Calculated properties

crystal  case  theory  remark  result
Zn/Ti co-substituted wurtzite GaN with cation-site fractions of 8.33% Zn and 8.33% Ti  (0001) layer, -2% biaxial strain, one quasi-random Ga40Zn4Ti4N48 structure, lowest polarization-inversion path found with no constraint on the path, 48 formula units  LDA  not checked against measurements  polarisation switching barrier 116.3 meV per formula unit
polar orthorhombic Hf0.5Zr0.5O2 (space group Pca2_1) with 6.25% of the cations replaced by La and 3.12% by W  stress-free, single Zr15Hf14La2WO64 special quasirandom structure, collective polarization reversal through the nonpolar tetragonal intermediate  HSE06 on r2SCAN+rVV10 geometries  not checked against measurements  polarisation switching barrier 31.9 meV per formula unit
Mg/Hf co-substituted wurtzite Al0.75Sc0.25N with cation-site fractions of 4.17% Mg and 4.17% Hf  zero stress, single Al32Sc12Hf2Mg2N48 SQS, lowest-energy unconstrained switching path found, 48 f.u. reversed  PBEsol  not checked against measurements  polarisation switching barrier 64.6 meV per formula unit
wurtzite Zn0.67Mg0.33O with cerium substituted on 2.08% of cation sites and a compensating cation-vacancy concentration of 2.08% of cation sites  no applied stress, one quasirandom Zn30Mg16CeO48 supercell, single-domain homogeneous reversal by way of the h-BN-type structure  r2SCAN+rVV10  not checked against measurements; probably an upper bound  polarisation switching barrier 56.1 meV per formula unit
Sn-doped polar orthorhombic Hf0.5Zr0.5O2 (Pca2₁) with Sn on 6.25% of cation sites  (001) layer under equibiaxial strain of 0%, one Hf15Zr15Sn2O64 special quasi-random cell, domain-wall-free polarization reversal through the tetragonal phase  HSE06 on r2SCAN+rVV10 geometries  not checked against measurements  polarisation switching barrier 55.7 meV per formula unit
Ca/Ti co-substituted wurtzite Al0.67Sc0.33N with cation-site fractions of 4.17% Ca and 4.17% Ti  no applied stress, one quasirandom Al28Sc16Ti2Ca2N48 supercell, single-domain homogeneous reversal by way of the h-BN-type structure  PBEsol  not checked against measurements; probably an upper bound  polarisation switching barrier 43.9 meV per formula unit
Mg/Mo co-substituted wurtzite GaN with cation-site fractions of 25% Mg and 8.33% Mo  zero stress, single Ga32Mg12Mo4N48 SQS, lowest-energy unconstrained switching path found, 48 f.u. reversed  LDA  not checked against measurements  polarisation switching barrier 89.9 meV per formula unit
Lu-doped polar orthorhombic Hf0.5Zr0.5O2 (Pca2₁) with Lu on 6.25% of cation sites and charge-compensating vacancies on 1.56% of O sites  uniform cation-plane-crossing switching path through Pbcm (oxygen crosses), (001) film, ε_biax = 0%, one quasirandom Hf15Zr15Lu2O63 cell  r2SCAN  not checked against measurements  polarisation switching barrier 165.7 meV per formula unit; relative energy of the reversed state (initial state = 0, dopants not redistributed) 3.1 meV per formula unit; ferroelectric polarization Ps along c, half of the total reversal 2P_s 67.7 μC cm⁻²
polar orthorhombic (Pca21) Hf0.5Zr0.5O2 with Er on 6.25% of the cation sites and compensating vacancies on 1.56% of the O sites  (111) film at +2% biaxial strain, one quasi-random Hf15Zr15Er2O63 cell, uniform polarization reversal with the polar and spacer layers swapping roles  r2SCAN  not checked against measurements  polarisation switching barrier 26.9 meV per formula unit; relative energy of the reversed state (initial state = 0, dopants not redistributed) 6.4 meV per formula unit; ferroelectric polarization Ps along c, half of the total reversal 2P_s 40.8 μC cm⁻²
Be-doped polar orthorhombic HfO2 (Pca2₁) with Be on 3.12% of cation sites and charge-compensating vacancies on 1.56% of O sites  (001) layer under equibiaxial strain of 0%, one Hf31BeO63 special quasi-random cell, domain-wall-free polarization reversal through the tetragonal phase  r2SCAN  not checked against measurements; the tetragonal structure is distorted  polarisation switching barrier 51.4 meV per formula unit; relative energy of the reversed state (initial state = 0, dopants not redistributed) 5.6 meV per formula unit; ferroelectric polarization Ps along c, half of the total reversal 2P_s 48.2 μC cm⁻²
polar orthorhombic ZrO2 (space group Pca2_1) with 6.25% of the cations replaced by Sc and 3.12% by W  zero stress, single Zr29Sc2WO64 SQS, lowest-energy unconstrained switching path found, 32 f.u. reversed  HSE06 on r2SCAN+rVV10 geometries  not checked against measurements  polarisation switching barrier 26.7 meV per formula unit
polar orthorhombic ZrO2 (space group Pca2_1) with 3.12% of the cations replaced by Mg and 6.25% by Nb  zero stress, single Zr29Nb2MgO64 SQS, lowest-energy unconstrained switching path found, 32 f.u. reversed  r2SCAN  not checked against measurements  polarisation switching barrier 29.3 meV per formula unit
wurtzite ZnO with Al on 4.17% of the cation sites and compensating vacancies on 2.08% of the cation sites  stress-free, one quasi-random Zn45Al2O48 cell, uniform polarization reversal through the layered hexagonal structure  PBEsol  not checked against measurements  polarisation switching barrier 105.2 meV per formula unit; relative energy of the reversed state (initial state = 0, dopants not redistributed) 0.1 meV per formula unit
Sr-doped polar orthorhombic Hf0.5Zr0.5O2 (Pca2₁) with Sr on 3.12% of cation sites and charge-compensating vacancies on 1.56% of O sites  uniform cation-plane-crossing switching path through Pbcm (oxygen crosses), (111) film, ε_biax = +1%, one quasirandom Zr16Hf15SrO63 cell  r2SCAN  not checked against measurements  polarisation switching barrier 161.5 meV per formula unit; relative energy of the reversed state (initial state = 0, dopants not redistributed) 0.5 meV per formula unit; ferroelectric polarization Ps along c, half of the total reversal 2P_s 68.0 μC cm⁻²
Be/Ti co-substituted wurtzite GaN with cation-site fractions of 4.17% Be and 4.17% Ti  zero stress, single Ga44Be2Ti2N48 SQS, lowest-energy unconstrained switching path found, 48 f.u. reversed  r2SCAN+rVV10  not checked against measurements  polarisation switching barrier 113.9 meV per formula unit
Al,Cl-codoped polar orthorhombic ZrO2 (Pca2₁) with Al on 3.12% of cation sites and Cl on 1.56% of anion sites  zero stress, single Zr31AlO63Cl SQS, lowest-energy unconstrained switching path found, 32 f.u. reversed  PBEsol  not checked against measurements  polarisation switching barrier 33.8 meV per formula unit
Ce-doped polar orthorhombic ZrO2 (Pca2₁) with Ce on 12.5% of cation sites  biaxially strained (0%) (111) film, single Zr28Ce4O64 SQS, coherent polarization reversal by exchange of the polar and nonpolar spacer layers  r2SCAN+rVV10  not checked against measurements  polarisation switching barrier 24.6 meV per formula unit; relative energy of the reversed state (initial state = 0, dopants not redistributed) 5.1 meV per formula unit; ferroelectric polarization Ps along c, half of the total reversal 2P_s 47.3 μC cm⁻²; out-of-plane Ps 27.5 μC cm⁻²
Ti-doped polar orthorhombic HfO2 (Pca2₁) with Ti on 6.25% of cation sites  biaxially strained (+2%) (001) film, single Hf30Ti2O64 SQS, coherent polarization reversal by exchange of the polar and nonpolar spacer layers  r2SCAN  not checked against measurements; probably an upper bound  polarisation switching barrier 5.1 meV per formula unit
polar orthorhombic HfO2 (space group Pca2_1) with 3.12% of the cations replaced by Ba and 3.12% by W  fully relaxed, one Hf30BaWO64 SQS, uniform shift-across (SA) switching path through Pbcm, O passing through the cation planes  r2SCAN+rVV10  not checked against measurements  polarisation switching barrier 150.0 meV per formula unit; relative energy of the reversed state (initial state = 0, dopants not redistributed) 1.0 meV per formula unit; ferroelectric polarization Ps along c, half of the total reversal 2P_s 68.0 μC cm⁻²
Mg/Si co-substituted wurtzite AlN with cation-site fractions of 8.33% Mg and 8.33% Si  (0001)-oriented film at 0% epitaxial strain, biaxial, one Al40Mg4Si4N48 special quasirandom structure, uniform switching through the hexagonal layered (h-BN-type) phase  LDA  not checked against measurements  polarisation switching barrier 387.6 meV per formula unit; relative energy of the reversed state (initial state = 0, dopants not redistributed) 2.0 meV per formula unit; ferroelectric polarization Ps along c, half of the total reversal 2P_s 136.2 μC cm⁻²
Ti-doped polar orthorhombic ZrO2 (Pca2₁) with Ti on 12.5% of cation sites  uniform cation-plane-crossing switching path through Pbcm (oxygen crosses), (111) film, ε_biax = 0%, one quasirandom Zr28Ti4O64 cell  r2SCAN  not checked against measurements  polarisation switching barrier 121.8 meV per formula unit; relative energy of the reversed state (initial state = 0, dopants not redistributed) 0.4 meV per formula unit; ferroelectric polarization Ps along c, half of the total reversal 2P_s 76.7 μC cm⁻²
wurtzite Al0.75Sc0.25N with Hf on 6.25% of the cation sites and compensating vacancies on 2.08% of the cation sites  (0001) film at 0% biaxial strain, one quasi-random Al32Sc12Hf3N48 cell, lowest unconstrained path found for polarization reversal in 48 formula units  r2SCAN  not checked against measurements  polarisation switching barrier 56.4 meV per formula unit
Ca/Ti co-substituted wurtzite AlN with cation-site fractions of 8.33% Ca and 8.33% Ti  (0001)-oriented film at 0% epitaxial strain, biaxial, one Al40Ca4Ti4N48 special quasirandom structure, uniform switching through the hexagonal layered (h-BN-type) phase  r2SCAN+rVV10  not checked against measurements  polarisation switching barrier 366.8 meV per formula unit; relative energy of the reversed state (initial state = 0, dopants not redistributed) 15.3 meV per formula unit; ferroelectric polarization Ps along c, half of the total reversal 2P_s 126.8 μC cm⁻²
polar orthorhombic (Pca21) ZrO2 with Ga on 6.25% of the cation sites and compensating vacancies on 1.56% of the O sites  (111) film at -1% biaxial strain, one quasi-random Zr30Ga2O63 cell, uniform polarization reversal with oxygen crossing the cation planes, through Pbcm  r2SCAN  not checked against measurements; the polar phase is strongly distorted  polarisation switching barrier 131.1 meV per formula unit; relative energy of the reversed state (initial state = 0, dopants not redistributed) 9.2 meV per formula unit; ferroelectric polarization Ps along c, half of the total reversal 2P_s 76.2 μC cm⁻²